Computed values

compound & symmetry & system & theory & remark & result \\
\hline
gaseous CF3CH2CHF & - & - & ωB97M-V//ωB97X-D3(BJ) & not checked against measurements & adiabatic ionization energy (AIE) 8.39 eV \\
orthorhombic Ta3N5 & - & Ru substituting for Ta, on the 8f site with 6 N neighbours at a mean 2.09 Å, with the pure elements as reservoirs & rev-vdW-DF2 with HSE06 band edges & not checked against measurements & formation energy for EF in the middle of the band gap 5.93 eV; energetically most favorable charge state, Fermi level halfway between VBM and CBM 0.00 e \\
splitting of the silicon model compound Si(SiH3)2(OH)-SiH3 at the Si-Si bond by HF in water & - & 3 further explicit waters, etchant at 1 mol/L, associative path & ωB97M-V/C-PCM//B3LYP-D4 & this method missed its lab check; the change with temperature is unreliable & log10 of the Eyring rate constant per bond (s⁻¹) at 80 °C and 1 M etchant -4.1 \\
bare Mo(110) surface & - & C atom (bonded to 2 H and 2 C; one of 2 alike) of intact adsorbed BuOH, coverage 0.89 per nm² & r2SCAN on r2SCAN+rVV10 geometries & - & Q_Bader of C (ground state) 0.10 e; final-state Bader charge of C, including the core-hole charge -1.07 e; adsorbate Bader electron gain in the core-hole state (overstates charge transfer) 0.37; range of initial-state C 1s core-level shifts among like atoms (max − min) 0.15 eV \\
amorphous In-Ga-Zn oxide (In:Ga:Zn = 2:1:3) & - & O atom (bonded to 2 In and 2 Zn; 3.05 Å from the defect) at an O vacancy (charge 0; the missing O was bonded to 2 In, 1 Ga and 1 Zn; nearest metals Ga at 1.7 Å, In at 2.1 Å, In at 2.4 Å, Zn at 2.7 Å and Zn at 2.9 Å) & HSE06 on r2SCAN geometries & such values missed their lab check; a learned potential made the glass; it may ionize in a larger cell; the sign means little, as η is near 1 & electric quadrupole coupling constant C_Q of the O-17 nucleus -3.36 MHz \\
a free-standing (0001) film of 8 cation layers cut from α (corundum, R-3c) Al2O3 & - & indexed on a 4.8 × 4.8 × 13.0 Å cell, with 1 × (O replaced by NH) on each face per 20 Å² cell & r2SCAN on r2SCAN+rVV10 geometries & not checked against measurements; sensitive to the arrangement of H & magnitude of the vacuum potential step across the slab 0.01 eV \\
wurtzite GaN & P63mc & interstitial N, net spin 2 μB at charge +1 and 1 μB at charge 0 & DD-r2SCAN + one-dimensional multiphonon theory with HSE06 coupling & other routes probably dominate; such values missed their lab check badly, and real capture can be far faster & direct multiphonon electron capture cross-section at 300 K, charge state +1 1.5e-16 cm² \\
F-43m SiGe containing 3.7×10²⁰ cm⁻³ of N_Si defects (1.56% of Si sites) & - & ordered alloy, periodic array of neutral dopants, at the undoped r2SCAN lattice, no spin-orbit coupling & TASK on r2SCAN geometries & not checked against measurements & computed centre of gravity of the impurity band in the band gap above the top of the valence band 0.57 eV; computed E_bottom(in-gap impurity band) − EV 0.08 eV; computed upper limit of the impurity-induced band of gap states above the valence band maximum (VBM) 0.74 eV; filling factor of the impurity band within the energy gap 50 %; percentage nitrogen character of the dopant-induced band in the gap 14 %; weight of the in-gap impurity band on the neighbors of N 38 % \\